First-principles data

[DFT (PBEsol)] scandium nickel tin sulfide Sc2Ni2SnS (space group R3m, #160), (0001) in-plane biaxial strain of +2%: strain-induced change in total energy = 7.890 meV per atom, average in-plane stress (tensile positive) = 3.777 GPa
[PET-MAD-S 1.6 (machine-learned potential)] Sc2InGa2N5 (space group R-3m), +2.25% biaxial strain in the (0001) plane, other dimensions held: strain-induced change in total energy = 17.77 meV per atom, average in-plane stress (tensile positive) = 11.12 GPa
[MACE-MPA-0 (machine-learned potential)] Zr2Hf3CN4 (space group R3m, #160), (10-10) in-plane biaxial strain of +2%: strain-induced change in total energy = 14.02 meV per atom, average in-plane stress (tensile positive) = 9.045 GPa
[PET-OMat-S (machine-learned potential)] full-Heusler NbFe2Al (space group Fm-3m), -1.5% biaxial strain in the (001) plane: strain-induced change in total energy = 8.367 meV per atom, average in-plane stress (tensile positive) = -7.039 GPa
[r2SCAN meta-GGA] TaPO5 (space group C2/c, #15), (100) in-plane biaxial strain of -3.6%: strain-induced change in total energy = 25.46 meV per atom, average in-plane stress (tensile positive) = -8.967 GPa
[GFN1-xTB (tight binding)] tungsten sulfide WS2, 2D form, uniaxial strain of -0.5% parallel to the shortest primitive vector: strain-induced change in total energy = 0.267 meV per atom, uniaxial stress as force per unit width (positive for tension) = -0.579 N/m
[bond-order (force field)] cadmium zinc telluride CdZnTe2 (space group R3m, #160), [1-100]–[11-20] shear strain: +3.38%: strain-induced change in total energy = 1.765 meV per atom, τ_shear = 0.548 GPa
[DFT (PBEsol)] Al2CS (space group R3m, #160), (0001) in-plane biaxial strain of -1%: strain-induced change in total energy = 2.796 meV per atom, average in-plane stress (tensile positive) = -2.882 GPa
[rigid-ion Morse (force field)] scandium aluminum oxide ScAl3O6 (space group Cm, #8), (100) in-plane biaxial strain of +1%: strain-induced change in total energy = 0.445 meV per atom, average in-plane stress (tensile positive) = 0.753 GPa
[DFT (PBE)] SnSi3S8 (space group C2, #5), [010]–[001] shear strain: +3.6%: strain-induced change in total energy = 2.200 meV per atom, τ_shear = 0.795 GPa
[DFT (PBEsol)] tantalum niobium oxide TaNbO5 (space group Pmm2, #25), [010]–[100] shear strain: +5.4%: strain-induced change in total energy = 2.537 meV per atom, τ_shear = 1.077 GPa
[SevenNet-0 (machine-learned potential)] Cd2SeSO8 (space group Pm, #6), (001) in-plane biaxial strain of -1%: strain-induced change in total energy = 0.806 meV per atom, average in-plane stress (tensile positive) = -0.946 GPa
[MACE-MPA-0 (machine-learned potential)] hafnium titanium vanadium nitride HfTiVN3 (space group I4mm, #107), (001) in-plane biaxial strain of -2.4%: strain-induced change in total energy = 22.04 meV per atom, average in-plane stress (tensile positive) = -15.46 GPa
[r2SCAN meta-GGA] cubic CsO4Cl (space group F-43m, #216), uniaxially strained by +1% along [110]: strain-induced change in total energy = -0.025 meV per atom, uniaxial tensile stress (negative in compression) = 0.151 GPa
[DFT-LDA] gallium aluminum antimonide GaAlSb2 (space group R3m, #160), uniaxially strained by -1.5% along [0001]: strain-induced change in total energy = 2.000 meV per atom, uniaxial tensile stress (negative in compression) = -1.521 GPa
[DFT (PBEsol)] AlGaPSb (space group Pmm2, #25), (010) in-plane biaxial strain of +2%: strain-induced change in total energy = 8.078 meV per atom, average in-plane stress (tensile positive) = 2.610 GPa
[PET-MAD-S 1.6 (machine-learned potential)] tetragonal TiBaO3, (001) in-plane biaxial strain of +0.75%: strain-induced change in total energy = 1.305 meV per atom, average in-plane stress (tensile positive) = 2.155 GPa
[SevenNet-l3i5 (machine-learned potential)] MgCuP (space group Pnma), +2% biaxial strain in the (100) plane: strain-induced change in total energy = 6.116 meV per atom, average in-plane stress (tensile positive) = 3.174 GPa
[PET-MAD-S 1.6 (machine-learned potential)] SbVC2, 2D form, biaxial in-plane strain ε = +1.2%: strain-induced change in total energy = 5.171 meV per atom, mean normal membrane stress (tension positive) = 2.816 N/m
[DFT (PBEsol)] In2AlAs3 (space group I-4m2), -3% uniaxial strain along [110], other dimensions held: strain-induced change in total energy = 6.728 meV per atom, uniaxial tensile stress (negative in compression) = -2.734 GPa
[DFT (PBE)] stannite SnZnCu2S4, (001) in-plane biaxial strain of +0.8%: strain-induced change in total energy = 0.567 meV per atom, average in-plane stress (tensile positive) = 0.634 GPa
[SevenNet-l3i5 (machine-learned potential)] niobium zirconium oxide Nb2ZrO6 (space group Immm, #71), (001) in-plane biaxial strain of -0.75%: strain-induced change in total energy = 1.069 meV per atom, average in-plane stress (tensile positive) = -2.099 GPa
[MACE-MPA-0 (machine-learned potential)] K3NbO8 (space group I-42m), +1.2% biaxial strain in the (100) plane: strain-induced change in total energy = 0.819 meV per atom, average in-plane stress (tensile positive) = 0.657 GPa
[DFT-LDA] cubic TiSrO3 (space group Pm-3m, #221), (001) in-plane biaxial strain of +2%: strain-induced change in total energy = 11.08 meV per atom, average in-plane stress (tensile positive) = 7.715 GPa
[r2SCAN meta-GGA] TaW2MoN4 (space group P-3m1), -2.4% biaxial strain in the (0001) plane (remark: doubtful): strain-induced change in total energy = 29.00 meV per atom
[CHGNet 0.3.0 (machine-learned potential)] BaPbTiSnO6 (space group P42/mmc), -0.8% uniaxial strain along [001]: strain-induced change in total energy = 0.446 meV per atom, uniaxial tensile stress (negative in compression) = -1.310 GPa
[PET-OMAD-S (machine-learned potential)] wurtzite GaP (space group P6_3mc, #186), uniaxially strained by +1.2% along [11-20]: strain-induced change in total energy = 1.009 meV per atom, uniaxial tensile stress (negative in compression) = 1.350 GPa
[MACE-MPA-0 (machine-learned potential)] TiCrN2 (space group P2/m), +4.5% shear strain between [001] and [010]: strain-induced change in total energy = 6.786 meV per atom, τ_shear = 5.528 GPa
[MACE-MPA-0 (machine-learned potential)] tetrataenite (FeNi), (001) in-plane biaxial strain of -1.2%: strain-induced change in total energy = 3.024 meV per atom, average in-plane stress (tensile positive) = -3.632 GPa
[PET-MAD-S 1.6 (machine-learned potential)] SnSi4C5 (space group I-4m2), +1.5% biaxial strain in the (100) plane, other dimensions held: strain-induced change in total energy = 7.937 meV per atom, average in-plane stress (tensile positive) = 7.226 GPa
[r2SCAN meta-GGA] hexagonal WSi2 (space group P6_222, #180), (11-20) in-plane biaxial strain of +1%: strain-induced change in total energy = 4.374 meV per atom, average in-plane stress (tensile positive) = 5.202 GPa
[DFT (PBE)] CdSiNSb (space group P3m1, #156), uniaxially strained by -0.75% along [1-100]: strain-induced change in total energy = 0.349 meV per atom, uniaxial tensile stress (negative in compression) = -0.707 GPa